First-principles data

| crystal | symmetry | system | theory | remark | result |
|---|---|---|---|---|---|
| HCl/hydroxylated m-ZrO2(-111), θ(HCl) = 6.0 nm⁻², bridging OH before adsorption 4.5 nm⁻² | - | 1.33 nm² cell | r2SCAN+rVV10 | a rebuilt layer, which a real surface needn't reach | mean Bader charge (added H bonded to 1 O) 0.63 e; mean H-O bond length (added H bonded to 1 O) 0.977 Å |
| low-density a-InGaZnO4 (ρ = 5.24 g/cm³) | - | O atom (neighbours Zn at 1.88 Å (which has 4 O), Zn at 2.01 Å (4 O), Zn at 2.09 Å (4 O), In at 2.20 Å (5 O)), defect-free, quenched sample 3, 1 eV broadening, energy scale calibrated to ZnO's measured peak | LAK with a full core hole on r2SCAN geometries | such values missed their lab check; a learned potential made the glass | onset of the O K-edge absorption (where the cross-section reaches 0.25 Mb) 531.53 eV; centroid of the O K-edge absorption (over 528 to 548 eV) 538.28 eV; peak energy of the O K-edge absorption (1st of 3 peaks) 535.9 eV; peak energy of the O K-edge absorption (2nd of 3 peaks) 540.7 eV; peak energy of the O K-edge absorption (3rd of 3 peaks) 543.8 eV |
| Ge | Fd-3m | Ti_Ge at the ESF on the (111) plane, charge 0 | r2SCAN (VASP) | - | Bader charge of Ti (on the site nearest the fault plane) 1.3 e; shortest Ti-Ge distance (on the site nearest the fault plane) 2.522 Å; displacement of Ti off its site (on the site nearest the fault plane) 0.05 Å; Bader charge of Ti (far from the fault) 1.3 e; shortest Ti-Ge distance (far from the fault) 2.522 Å; displacement of Ti off its site (far from the fault) 0.01 Å |
| [Ga(NH3)5(H2O)]3+ in water | - | octahedral, singlet | B3LYP-D4/C-PCM with no outer waters | - | shortest bond length from Ga to ammonia 2.071 Å; longest bond length from Ga to ammonia 2.084 Å; bond length from Ga to water 2.152 Å |
| hydrogen-free a-SiOC containing 9 at.% carbon (Si42C10O64 cell) | - | one NH3 molecule, at one cell's bottleneck, in a ring of 9 Si, 2 C and 7 O atoms, centred 1.71 Å from the nearest atom of the undisturbed glass, closest contact N to Si 1.90 Å | rev-vdW-DF2 on r2SCAN+rVV10 geometries | not checked against measurements; the glass is a bond-switching model; for the intact gas, which may also react with the glass | barrier to permeation (highest point of the easiest path through the glass, relative to the free gas) 0.58 eV; barrier to diffusion (highest point of the easiest path through the glass, relative to the lowest site) 1.85 eV |
| scission of surface-bound Mo(CH2CHCH2)(CO)2 into surface-bound Mo(CH2CHCH2)(CO) and CO on Mo(321) | - | - | optB88-vdW//rev-vdW-DF2 | this method puts whole depositions too far uphill | reaction energy (each species adsorbed separately) -0.02 eV |
| free pair of neutral lanthanum and platinum atoms | - | lowest electronic state found, relative to the separate atoms | scalar-relativistic LDA | not checked against measurements | interaction energy (0.4 Å apart) 9142.5 eV; interaction energy (0.45 Å apart) 6381.3 eV; interaction energy (0.5 Å apart) 4603.0 eV; interaction energy (0.6 Å apart) 2535.0 eV; interaction energy (0.7 Å apart) 1447.3 eV; interaction energy (0.8 Å apart) 864.7 eV |
| magnesium-doped wurtzite ZnO (16.7% of cation sites) | - | (0001) film at -1% biaxial strain, one quasi-random Zn40Mg8O48 cell, uniform polarization reversal through the layered hexagonal structure | r2SCAN | not checked against measurements | switching barrier 280.6 meV per formula unit; energy of the reversed state relative to the start, with the dopants left in place -0.1 meV per formula unit |
| TiSi | Pnma | diffusion of interstitial F, in the fastest direction, along [010], under 1 bar of F2, as if the solution stayed dilute and no compound formed | r2SCAN + harmonic transition-state theory | not checked against measurements; beyond the dilute limit, so only a formal value | log10 of the permeability in atoms/(m s) (100 °C) 14.3; log10 of the permeability in atoms/(m s) (400 °C) 15.9 |
| Σ19 (331)[1-10] STGB in fcc Ag | - | - | r2SCAN | - | radius of the largest interstitial hole, to the nearest nucleus 2.31 Å |
| TiSi2 | Fddd | neutral V(Ti) center, removed Ti referred to the pure element | r2SCAN | not checked against measurements | formation energy 4.2 eV |
| electron-induced heterolytic cleavage SnH2I → SnHI⁺ + H⁻ in the gas phase | - | - | PBE0-D3(BJ)//ωB97X-D3(BJ) | not checked against measurements | thermochemical threshold energy at 0 K 9.62 eV |
| gallium zinc oxide (amorphous, 1 Ga per 5 Zn) | - | H atom (neighbours Zn at 1.73 Å (which has 4 O), Zn at 1.80 Å (4 O); nearest O at 2.47 and 2.67 Å) at interstitial H (charge 0; as H on metal; nearest metals Zn at 1.7 Å, Zn at 1.8 Å, Zn at 3.0 Å, Zn at 3.2 Å and Zn at 3.3 Å) | HSE06 on r2SCAN geometries | a learned potential made the glass; this form is never the stable one in HSE06 | isotropic ¹H hyperfine coupling 736 MHz; principal ¹H hyperfine value (smallest in size) 735 MHz; principal ¹H hyperfine value (middle in size) 736 MHz; principal ¹H hyperfine value (largest in size) 738 MHz |
| second transition state for Ga–As bond cleavage in Ga(OH)2(H2O)-AsH2 (GaAs cluster model) by HBr in aqueous solution | - | 3 further explicit waters, etchant at 1 mol/L, its parts already together, a path on which the metal first binds the new group; at this point: H transfer | ωB97M-V/SMD//B3LYP-D4 | - | Ga-As Wiberg bond order (bond to the leaving group) 0.80; intrinsic atomic orbital charge on the central Ga 0.93 e; intrinsic atomic orbital charge on the leaving As 0.14 e |
| Ga2O3 in the amorphous state | - | metal atom (of those within 4 Å) whose 1s level changes most at an O vacancy (charge +2) | LAK ΔSCF on r2SCAN geometries | not checked against measurements; a learned potential made the glass; some sites aren't minima in HSE06; some sites include a lasting rearrangement of the glass | scatter (1σ) of the core-level Ga 2p binding-energy shift (over 16 sites where that is Ga) 0.45 eV |
| one Ca atom on free-standing monolayer 1H-MoS2 with a vacancy of one Mo and three of its S neighbours (cut from the upper face) | - | where it lands from above, in a periodic sheet of 77 atoms | HSE06+rVV10 on r2SCAN+rVV10 geometries | - | highest filled level relative to the vacuum (on the atom's side) -5.83 eV; lowest empty level relative to the vacuum (on the atom's side) -4.79 eV |
| low quartz (SiO2) | - | Ir(Si) center, net spin 0 μB at charge +1 and 1 μB at charge 0, in a metastable form at charge 0 | r2SCAN | such values missed their lab check | emission width at 0 K (electron capture at charge +1) 0.57 eV; emission width at 0 K (hole capture at charge 0) 0.55 eV |
| gas-phase EI fragmentation pathway CH3CF3 + e⁻ → [CF3]⁺ + CH3 + 2e⁻ | - | parent molecule: 1,1,1-trifluoroethane | PBE0-D3(BJ)//ωB97X-D3(BJ) | - | thermochemical threshold energy at 0 K 13.30 eV |
| Hf-doped β-Ga2O3 (C2/m, 2.5% of Ga sites substituted, 9.5×10²⁰ cm⁻³) | - | periodic array of neutral dopants, site beside 6 O, at the undoped r2SCAN lattice, site symmetry m | r2SCAN | not checked against measurements | mean nearest-neighbor distance of Hf 2.067 Å; shortest nearest-neighbor distance of Hf 2.003 Å; longest nearest-neighbor distance of Hf 2.142 Å; displacement of Hf from the lattice site 0.08 Å; mean nearest-neighbor distance of the replaced atom in the undoped host 1.998 Å |
| clean Ir(111) surface | - | O atom (bonded to C, and to 2 Ir of the surface) of intact adsorbed HCHO, coverage 0.98 per nm² | PBEsol ΔSCF on r2SCAN+rVV10 geometries | not checked against measurements; at best metastable, as a reacted form is lower | core-level O 1s binding-energy shift (relative to O bonded to C in gaseous HCHO, after adding the adsorbate-free surface's work function) -3.15 eV |
| gaseous Ga(NH2)2 | - | name: diamidogallium | binary-encounter-Bethe (BEB) theory on Hartree-Fock orbitals with an ωB97M-V threshold | not checked against measurements | electron-impact ionization rate coefficient (Maxwellian electrons, kT = 2 eV) 3.9e-16 m³/s; electron-impact ionization rate coefficient (Maxwellian electrons, kT = 3 eV) 2.5e-15 m³/s; electron-impact ionization rate coefficient (Maxwellian electrons, kT = 5 eV) 1.3e-14 m³/s; electron-impact ionization rate coefficient (Maxwellian electrons, kT = 10 eV) 6e-14 m³/s |
| amorphous indium gallium zinc oxide with an atomic ratio of In:Ga:Zn = 2:3:1 | - | O atom (bonded to 2 In, 1 Ga and 1 Zn at 1.95 to 2.26 Å), defect-free, quenched sample 2 | r2SCAN with semicore states | such values missed their lab check; a learned potential made the glass | quadrupole coupling C_Q of ¹⁷O 2.52 MHz |
| Si(001)-(2×1):H with one Ga atom in the nearest like top-layer position not directly bonded to the reaction site, which is itself not part of the H coverage | - | reaction Cl* + H* → HCl(g) (recombinative desorption) at the two atoms of one dimer (Si-Cl and Si-H), no H on Ga, 2.36 nm² cell | r2SCAN+rVV10 | the saddle may be that of another motion | zero-point correction to the activation barrier -0.06 eV |
| parallel bilayer of Bi2Se3 on InSe in AbbA CaBcA stacking | - | sites lettered from the bottom, anions in capitals, strained to a common lattice | LDA | not checked against measurements | energy relative to AbbA BcAbC stacking -3.96 meV per unit cell; interlayer spacing between the facing atomic planes 2.710 Å; electrostatic potential step (vacuum above minus below) -12.0 mV; interlayer shear mode of rigid layers 14.0 cm-1; interlayer breathing mode of rigid layers 24.1 cm-1 |
| CuAu-I ordered In0.5Ga0.5As | P-4m2 | V(Ga) center, net spin 0 μB at charge -1 and 1 μB at charge -2 | DD-r2SCAN + one-dimensional multiphonon theory with HSE06 coupling | the spin is unsure; may be a broken-symmetry spin state; the carrier changes its orbital on the way; from an extrapolated curve; other routes probably dominate; near or past the s-wave limit, so it only shows fast capture; such values missed their lab check badly, and real capture can be far faster | direct multiphonon capture cross-section at 300 K (hole capture at charge -2) 1.2e-13 cm² |
| BaIrGe3 | I4mm | r2SCAN structure | LAK + Boltzmann transport with a constant mean free path | not checked against measurements | transverse orbital magnetoresistance Δρ/ρ (averaged over three axes, with field times mean free path at 100 T nm) 0.58 %; transverse orbital magnetoresistance Δρ/ρ (averaged over three axes, with field times mean free path at 1000 T nm) 27 %; longitudinal orbital magnetoresistance Δρ/ρ (averaged over three axes, with field times mean free path at 100 T nm) 0.23 %; longitudinal orbital magnetoresistance Δρ/ρ (averaged over three axes, with field times mean free path at 1000 T nm) 8.7 % |
| the second transition state in the aqueous cleavage of the Si-Ge bond of SiH(GeH3)(OH)-GeH3 (a cluster model of SiGe) by HF2⁻ | - | 3 further explicit waters, etchant at 1 mol/L, associative path; at this point: Si-Ge breaks | ωB97M-V/SMD//B3LYP-D4 | - | Si-Ge Wiberg bond order (bond to the leaving group) 0.29; intrinsic atomic orbital charge on the central Si 1.21 e; intrinsic atomic orbital charge on the leaving Ge -0.27 e |
| gas-phase reaction SnCl(NMe2)3 → SnCl(NMe2)2 + NMe2 | - | - | r2SCAN-D4//PBE0-D3(BJ) | not checked against measurements | bond dissociation enthalpy at 298 K 179.4 kJ/mol |
| Si32C16O48H32 supercell representing OSG (SiCOH) with one CH2 bridge per three oxygen bridges | - | reaction Si-C + HF → Si-F + H-C of one molecule with one Si-C bond, at one 1.85 Å bond picked for a low transition state, with the attacked Si bonded to 2 O and 2 C, and the leaving C to 2 H and 2 Si at angles of 107°, 108° and 120° to the bond | PBE0-D3(BJ) on r2SCAN+rVV10 geometries | barely checked against measurements; the glass is a bond-switching model; probably about 0.2 eV too low, to judge by coupled cluster on molecules | transition-state energy (relative to the free gas and the empty glass) 1.22 eV; activation barrier (from the molecule's lowest state beside the bond) 1.68 eV |
| monolayer 1T-ZrSe2 (free-standing) containing O2_Se | - | - | HSE06 | depends on the cell's size; the same atoms are lower as another defect; one charge is never the lowest in HSE06 (negative U); such values missed their lab check | transition level above valence band (0/-1) 1.01 eV; transition level below conduction band (0/-1) 0.20 eV; transition level relative to the vacuum level (0/-1) -5.17 eV |
| amorphous In-Ga-Zn oxide (In:Ga:Zn = 3:1:2) | - | O atom (bonded to 1 In, 1 Ga and 2 Zn; 3.58 Å from the defect) at interstitial H (charge -1; as H on metal; nearest metals In at 1.7 Å, Ga at 1.9 Å, Zn at 2.9 Å, Ga at 3.0 Å and Ga at 3.2 Å) | r2SCAN | such values missed their lab check; a learned potential made the glass; usually not the lowest form at this charge | quadrupole coupling C_Q of ¹⁷O -3.04 MHz; field-gradient asymmetry η 0.14 |
| gaseous [Ag(NH2)]2 | - | - | PBE0-D3(BJ) | - | dipole moment 0.00 D; HOMO energy -6.02 eV; calculated HOMO-LUMO gap 4.32 eV; zero-point energy 133.8 kJ/mol; standard entropy at 298 K 347 J/(mol K); harmonic wavenumber of the strongest infrared band 620 cm-1 |